## orthorhombic Al2NP (Pmn21, no. 31)
DFT (PBEsol) results
volume: 14.6 Å³ per atom

## orthorhombic PtCd2 (Cmcm, no. 63)
PET-OMAD-S (machine-learned potential) results
lowest optical phonon at the zone centre (negative if imaginary): 61.64 cm⁻¹

## trigonal In4P2AsSb (P3m1, no. 156)
DFT (LDA) results
formation energy: -0.14 eV per atom

## tetragonal Ag2CdZrTe4 (I-42m, no. 121)
PET-OMat-S (machine-learned potential) results
bulk modulus: 38 GPa